First-principles data

r2SCAN predicts that AuCu2Al (P4/mmm) has a lattice constant a of 3.777 Å, a lattice constant c of 3.833 Å, a density of 10.66 g/cm³, a mean distance to the nearest neighbour of 2.671 Å and a shortest distance from Au to another atom of 2.671 Å.
r2SCAN predicts that Nb₆Co₇ mu phase has a net moment of 0.6 μB per atom.
PBEsol predicts that TlInF₆ (R3̄) (in the unit cell of TlGaF₆) has a mean electron mass of 0.49 electron masses.
PBEsol predicts that Cs₂AuH₅ (I4mm) (biaxially strained by -1% in the (001) plane) has a calculated band gap of 1.2 eV.
r2SCAN+D3(BJ) gives C₁₄H₁₂O₈S₄ (P1̄) (pressure: 4.5 GPa) (remark: doubtful) a hole mass (harmonic mean over directions) of 2.576 m_e.
r2SCAN gives SbIn₃S₆ (P2₁/m) a hole mass (harmonic mean over directions) of 2.766 m_e.
HSE06 predicts that TaNb₇ (I4/mmm) has a volume of 18 Å³ per atom.
PBEsol predicts that Lu₆O₃N₂ (C2/m) (biaxially strained by -1.5% in the (100) plane) has a volume of 14 Å³ per atom.